Calculated properties

Task: estimate the SOGGA11 result for Ba2Mg4CoPt (Amm2) (67% unlike-species pairs, Amm2 ordering).
Answer: net magnetic moment 0.08 μB/atom

Task: estimate the PBEsol result for TaAg5 (C2/m).
Answer: lowest optical phonon at the zone centre (negative if imaginary) 71.45 cm⁻¹

Task: estimate the PET-OMat-S (machine-learned potential) result for MgZn4S3Te2 (R3m).
Answer: elastic constant C44 13.98 GPa, Poisson's ratio (Hill average) 0.322, longitudinal speed of sound in a polycrystal 4.247 km/s, transverse speed of sound in a polycrystal 2.178 km/s and elastic Debye temperature 250.0 K

Q: What does LDA give for Sc6Al2O (Fm-3m)?
A: The volume is 17.9 Å³/atom.